Simulation summary

Q: What does r2SCAN+rVV10 give for one NH3 molecule in Si30C10O55H30 model of organosilicate glass (SiCOH) with a methyl-to-silicon ratio of 1:3 (saddle-point configuration at the limiting constriction of one cell, centered 1.11 Å from the nearest atom of the unperturbed glass matrix, minimum contact distance 2.08 Å (H to H)) (remark: the glass is a bond-switching model; a lower path may be missing; the top is approximate, as no saddle converged)?
A: The overall charge on the molecule by Bader partitioning is 0.01 e, the largest bond distance within the molecule is 1.018 Å, the Δr_max of the host atoms is 1.82 Å and the strain energy E_strain of the host glass is 0.53 eV.

Task: estimate the r2SCAN+rVV10 result for one CH4 molecule in amorphous GeSe2 (at one cell's bottleneck, centred 2.13 Å from the nearest atom of the undisturbed glass, closest contact H to Se 2.56 Å, at the transition state) (remark: a learned potential made the glass).
Answer: overall charge on the molecule by Bader partitioning -0.05 e, largest bond distance within the molecule 1.090 Å, Δr_max of the host atoms 1.19 Å and strain energy E_strain of the host glass 0.66 eV

Q: What does r2SCAN+rVV10 give for one Cl2 molecule in a-GeS2 (TS geometry at one supercell's bottleneck, centred 1.91 Å from the nearest atom of the empty host, with a closest Cl–S contact of 3.06 Å) (remark: a learned potential made the glass; for the intact gas, which may also react with the glass)?
A: The overall charge on the molecule by Bader partitioning is -0.06 e, the molecular bond length is 1.981 Å, the Δr_max of the host atoms is 1.79 Å and the strain energy E_strain of the host glass is 1.06 eV.

Q: What does r2SCAN+rVV10 give for one NH3 molecule in amorphous SiO_x network with stoichiometry x = 1.75 (represented by Si40O70) (solute at rest in its lowest-energy site in one amorphous cell, centred 2.4 Å from the nearest atom of the solute-free host, minimum solute–host separation r(N–Si) = 2.04 Å) (remark: the glass is a bond-switching model)?
A: The overall charge on the molecule by Bader partitioning is 0.07 e, the largest bond distance within the molecule is 1.022 Å, the Δr_max of the host atoms is 0.34 Å and the strain energy E_strain of the host glass is 1.07 eV.

Q: What does r2SCAN+rVV10 give for one H2 molecule in a-Ta3N5 (solute at rest in its lowest-energy site in one amorphous cell, centred 2.43 Å from the nearest atom of the solute-free host, minimum solute–host separation r(H–N) = 2.11 Å) (remark: a learned potential made the glass; for the intact gas, which may also react with the glass)?
A: The overall charge on the molecule by Bader partitioning is -0.03 e, the molecular bond length is 0.759 Å, the Δr_max of the host atoms is 0.21 Å and the strain energy E_strain of the host glass is 0.08 eV.

Q: What does r2SCAN+rVV10 give for one triplet O2 molecule in a-Nb2O5 (at one cell's bottleneck, in a ring of 7 Nb and 7 O atoms, centred 2.05 Å from the nearest atom of the undisturbed glass, closest contact O to O 2.31 Å, at the transition state) (remark: a learned potential made the glass; bonds of the glass change; the search can miss sites where the gas takes an electron or reacts)?
A: The overall charge on the molecule by Bader partitioning is -0.06 e, the guest-to-free-molecule spin moment ratio is 0.95, the molecular bond length is 1.220 Å, the Δr_max of the host atoms is 0.42 Å and the strain energy E_strain of the host glass is 0.61 eV.

Task: estimate the r2SCAN+rVV10 result for one CH4 molecule in amorphous TiSi2O6 (at one cell's lowest site, centred 3.04 Å from the nearest atom of the undisturbed glass, closest contact H to O 2.56 Å, at rest) (remark: a learned potential made the glass).
Answer: overall charge on the molecule by Bader partitioning -0.01 e, largest bond distance within the molecule 1.093 Å, Δr_max of the host atoms 0.08 Å and strain energy E_strain of the host glass 0.02 eV

Q: What does r2SCAN+rVV10 give for one H2 molecule in a-CaMgSi2O6 (at one cell's bottleneck, in a ring of 2 Ca, 1 Mg, 4 Si and 7 O atoms, centred 1.47 Å from the nearest atom of the undisturbed glass, closest contact H to O 1.75 Å, at the transition state) (remark: a learned potential made the glass; bonds of the glass change)?
A: The overall charge on the molecule by Bader partitioning is -0.02 e, the molecular bond length is 0.753 Å, the Δr_max of the host atoms is 0.72 Å and the strain energy E_strain of the host glass is 0.51 eV.

Task: estimate the r2SCAN+rVV10 result for one triplet O2 molecule in amorphous SnO2 (at one cell's lowest site, centred 2.16 Å from the nearest atom of the undisturbed glass, closest contact O to O 2.27 Å, at rest) (remark: a learned potential made the glass; the search can miss sites where the gas takes an electron or reacts).
Answer: overall charge on the molecule by Bader partitioning -0.22 e, guest-to-free-molecule spin moment ratio 0.88, molecular bond length 1.238 Å, Δr_max of the host atoms 0.37 Å and strain energy E_strain of the host glass 0.68 eV

Task: estimate the r2SCAN+rVV10 result for one N2 molecule in a-Y2Si2O7 (solute at rest in its lowest-energy site in one amorphous cell, centred 2.23 Å from the nearest atom of the solute-free host, minimum solute–host separation r(N–O) = 2.57 Å) (remark: a learned potential made the glass; bonds of the glass change).
Answer: overall charge on the molecule by Bader partitioning -0.11 e, molecular bond length 1.114 Å, Δr_max of the host atoms 0.55 Å and strain energy E_strain of the host glass 0.23 eV